We ran SCAN on the (010) surface of Bi3SbSe3Te3 (space group Cm) (6.3 Å film) and found that its computed band gap is 0.00 eV.

We ran DFT-PBEsol on Hf4Al3 (space group Cmmm) and found that its lattice constant a is 5.312 Å, its lattice constant b is 9.197 Å and its lattice constant c is 5.347 Å.